Calculated properties

crystal & functional & remark & Gibbs free energy of reaction at 500 K and 1 bar [kJ mol⁻¹] & Gibbs free energy of reaction at 700 K and 1 bar [kJ mol⁻¹] \\
\hline
the gas-phase reaction Mg(OMe)2 + NH3 → Mg(NH2)(OMe) + MeOH & ωB97M-V//PBE0-D3(BJ) & not checked against measurements & 42 & 35 \\